First-principles data

Ag2Ga4Al3 [P-1] by DFT (r2SCAN) → Ag-4d N(E_F) per eV per Ag atom 0.060, Ga-4s N(E_F) per eV per Ga atom 0.10, Ga-4p N(E_F) per eV per Ga atom 0.23, Al-3p N(E_F) per eV per Al atom 0.24
LaMgGa6 [Pmm2] by DFT (r2SCAN) → La-5d N(E_F) per eV per La atom 0.54, La-4f N(E_F) per eV per La atom 0.13, Ga-4s N(E_F) per eV per Ga atom 0.078, Ga-4p N(E_F) per eV per Ga atom 0.29
Ca5LaPt6 [Cmmm] by DFT (r2SCAN) → Ca-3d N(E_F) per eV per Ca atom 0.14, La-5d N(E_F) per eV per La atom 0.36, La-4f N(E_F) per eV per La atom 0.024, Pt-5d N(E_F) per eV per Pt atom 0.075
NbWCo [Fddd] by DFT (r2SCAN) → Nb-4d N(E_F) per eV per Nb atom 1.11, W-5d N(E_F) per eV per W atom 0.79, Co-3d N(E_F) per eV per Co atom 0.82
Ni9Ga2Al [P4/mmm] by DFT (r2SCAN) → Ni-3d N(E_F) per eV per Ni atom 0.55, Ga-4s N(E_F) per eV per Ga atom 0.11, Ga-4p N(E_F) per eV per Ga atom 0.14, Al-3p N(E_F) per eV per Al atom 0.13
SrLaPt2In4 [Amm2] by DFT (r2SCAN) → Sr-4d N(E_F) per eV per Sr atom 0.43, La-5d N(E_F) per eV per La atom 1.01, La-4f N(E_F) per eV per La atom 0.082, Pt-5d N(E_F) per eV per Pt atom 0.18, In-5s N(E_F) per eV per In atom 0.070, In-5p N(E_F) per eV per In atom 0.51
Mn3GeC [Pm-3m] by DFT (r2SCAN) → Mn-3d N(E_F) per eV per Mn atom 0.85, Ge-4s N(E_F) per eV per Ge atom 0.024, Ge-4p N(E_F) per eV per Ge atom 0.37, C-2p N(E_F) per eV per C atom 0.13
CrB-type ZrSi by DFT (r2SCAN) → Zr-4d N(E_F) per eV per Zr atom 0.39, Si-3p N(E_F) per eV per Si atom 0.058
Ti2Pd3 [C2/m] by DFT (r2SCAN) → Ti-3d N(E_F) per eV per Ti atom 1.22, Pd-4d N(E_F) per eV per Pd atom 0.22
V2Mo5 [C2/m] by DFT (r2SCAN) → V-3d N(E_F) per eV per V atom 0.59, Mo-4d N(E_F) per eV per Mo atom 0.37
Co3B [Pnma] by DFT (r2SCAN) → Co-3d N(E_F) per eV per Co atom 0.93, B-2p N(E_F) per eV per B atom 0.18
Fe6CoIr [Cmmm] by DFT (r2SCAN) → Fe-3d N(E_F) per eV per Fe atom 0.25, Co-3d N(E_F) per eV per Co atom 0.17, Ir-5d N(E_F) per eV per Ir atom 0.25
Sr2CaZn3 [P4/mmm] by DFT (r2SCAN) → Sr-4d N(E_F) per eV per Sr atom 0.78, Ca-3d N(E_F) per eV per Ca atom 0.65, Zn-3d N(E_F) per eV per Zn atom 0.005
AgMnIrO6 [P-31c] by DFT (r2SCAN) → Ag-4d N(E_F) per eV per Ag atom 0.48, Mn-3d N(E_F) per eV per Mn atom 0.14, Ir-5d N(E_F) per eV per Ir atom 0.53, O-2p N(E_F) per eV per O atom 0.19
CePuMg2Hg4 [R-3m] by DFT (r2SCAN) → Ce-5d N(E_F) per eV per Ce atom 0.60, Ce-4f N(E_F) per eV per Ce atom 0.42, Pu-6d N(E_F) per eV per Pu atom 0.48, Pu-5f N(E_F) per eV per Pu atom 2.49, Hg-5d N(E_F) per eV per Hg atom 0.017
Ti2TaPd8 [C2/m] by DFT (r2SCAN) → Ti-3d N(E_F) per eV per Ti atom 0.85, Ta-5d N(E_F) per eV per Ta atom 0.64, Pd-4d N(E_F) per eV per Pd atom 0.18
Sr2IrSn6 [Amm2] by DFT (r2SCAN) → Sr-4d N(E_F) per eV per Sr atom 0.42, Ir-5d N(E_F) per eV per Ir atom 0.77, Sn-5s N(E_F) per eV per Sn atom 0.030, Sn-5p N(E_F) per eV per Sn atom 0.42
Ca2Rh5B2Sb [P4/mbm] by DFT (r2SCAN) → Ca-3d N(E_F) per eV per Ca atom 0.11, Rh-4d N(E_F) per eV per Rh atom 0.61, B-2p N(E_F) per eV per B atom 0.20, Sb-5s N(E_F) per eV per Sb atom 0.13, Sb-5p N(E_F) per eV per Sb atom 0.32
Cu2Se [C2/m] by r2SCAN+rVV10 → Cu-3d N(E_F) per eV per Cu atom 0.066, Se-4p N(E_F) per eV per Se atom 0.22
Fe4ZnAl [Cmcm] by DFT (r2SCAN) → Fe-3d N(E_F) per eV per Fe atom 0.45, Zn-3d N(E_F) per eV per Zn atom 0.015, Al-3p N(E_F) per eV per Al atom 0.27
Sc2Pd2Ag [C2/c] by DFT (r2SCAN) → Sc-3d N(E_F) per eV per Sc atom 0.87, Pd-4d N(E_F) per eV per Pd atom 0.14, Ag-4d N(E_F) per eV per Ag atom 0.053
SrPt5Ga3 [Cmcm] by DFT (r2SCAN) → Sr-4d N(E_F) per eV per Sr atom 0.25, Pt-5d N(E_F) per eV per Pt atom 0.27, Ga-4s N(E_F) per eV per Ga atom 0.058, Ga-4p N(E_F) per eV per Ga atom 0.31
Sr2Ni2Ir [C2/c] by DFT (r2SCAN) → Sr-4d N(E_F) per eV per Sr atom 0.21, Ni-3d N(E_F) per eV per Ni atom 0.54, Ir-5d N(E_F) per eV per Ir atom 0.62
VMo2Cr [P4/mmm] by DFT (r2SCAN) → V-3d N(E_F) per eV per V atom 0.45, Mo-4d N(E_F) per eV per Mo atom 0.30, Cr-3d N(E_F) per eV per Cr atom 0.54
Sc4RhIr [C2/c] by DFT (r2SCAN) → Sc-3d N(E_F) per eV per Sc atom 0.94, Rh-4d N(E_F) per eV per Rh atom 0.14, Ir-5d N(E_F) per eV per Ir atom 0.20
CePt2Sn2 [P4/nmm] by DFT (r2SCAN) → Ce-5d N(E_F) per eV per Ce atom 0.81, Ce-4f N(E_F) per eV per Ce atom 0.42, Pt-5d N(E_F) per eV per Pt atom 0.29, Sn-5s N(E_F) per eV per Sn atom 0.038, Sn-5p N(E_F) per eV per Sn atom 0.40
Gd3Co11B4 [P6/mmm] by DFT (r2SCAN) → Gd-5d N(E_F) per eV per Gd atom 0.24, Gd-4f N(E_F) per eV per Gd atom 0.031, Co-3d N(E_F) per eV per Co atom 0.75, B-2p N(E_F) per eV per B atom 0.19
ZrFe2GeC [Cmcm] by DFT (r2SCAN) → Zr-4d N(E_F) per eV per Zr atom 0.41, Fe-3d N(E_F) per eV per Fe atom 0.43, Ge-4s N(E_F) per eV per Ge atom 0.009, Ge-4p N(E_F) per eV per Ge atom 0.074, C-2p N(E_F) per eV per C atom 0.079
BaIrZn3 [Pm-3m] by DFT (r2SCAN) → Ba-5d N(E_F) per eV per Ba atom 0.83, Ir-5d N(E_F) per eV per Ir atom 0.28, Zn-3d N(E_F) per eV per Zn atom 0.012
Zr4Co4Si7 [I4/mmm] by DFT (r2SCAN) → Zr-4d N(E_F) per eV per Zr atom 0.52, Co-3d N(E_F) per eV per Co atom 0.55, Si-3p N(E_F) per eV per Si atom 0.12
Sr3Au2Bi2 [C2/m] by r2SCAN+rVV10 → Sr-4d N(E_F) per eV per Sr atom 0.30, Au-5d N(E_F) per eV per Au atom 0.056, Bi-6s N(E_F) per eV per Bi atom 0.029, Bi-6p N(E_F) per eV per Bi atom 0.60
CrFe3Pd6 [P21/m] by DFT (r2SCAN) → Cr-3d N(E_F) per eV per Cr atom 0.91, Fe-3d N(E_F) per eV per Fe atom 0.79, Pd-4d N(E_F) per eV per Pd atom 0.32